the Y-Pd-In-Al compound Y3PdIn2Al3 in P-62m, hexagonal was studied in SevenNet-l3i5 (machine-learned potential), where its single-crystal elastic constant C44 equals 36.29 GPa, its Poisson's ratio νH in the Hill approximation equals 0.330, its longitudinal sound velocity vl (polycrystalline) equals 4.398 km/s, its transverse elastic wave velocity in the polycrystal equals 2.216 km/s and its elastic Debye temperature θD equals 263.8 K.

Within DFT (r2SCAN), the Ag-Al compound Ag5Al in P-62m, hexagonal is found to have a heat of formation of -0.03 eV atom⁻¹.

Within r2SCAN+D3(BJ), Hg2AtBr3 in Cm, monoclinic is found to have an effective mass of electrons of 0.35 m_e.

Experimentally, unstrained ZnS (hexagonal, P63mc) has a density of 4.09 g/cm³. ZnS (zinc sulfide) in P3m1, trigonal (-1% biaxial strain in the (10-10) plane) was studied in hybrid DFT (HSE06), where its length of lattice vector c equals 31.02 Å, its D_calc equals 4.101 g/cm3, its avg. NN distance rNN equals 2.337 Å, its min. Zn–1NN distance equals 2.336 Å, its longest Zn bond length in the first coordination shell equals 2.347 Å and its out-of-plane strain ε⊥ for the (10-10) orientation equals 0.812 %.

Within DFT-PBEsol, the magnesium zinc telluride MgZnTe2 in P-4m2, tetragonal is found to have a heat of formation of -0.60 eV atom⁻¹.

GaAl3N2P2 in P3m1, trigonal (+4.5% biaxial strain in the (0001) plane) was studied in DFT (LDA) (remark: without LO-TO splitting), where its highest-frequency Γ mode without LO–TO splitting equals 688 cm-1.

Within SevenNet-l3i5 (machine-learned potential), the Pt-Au compound PtAu5 in Cmmm, orthorhombic (-3.6% biaxial strain in the (100) plane, other dimensions held) (remark: without LO-TO splitting) is found to have a highest-frequency Γ mode without LO–TO splitting of 162 cm-1.

Within r2SCAN+SOC, the Mg-Pt-Zn compound MgPtZn in Amm2, orthorhombic is found to have a mean atomic volume of 15.1 Å³/atom.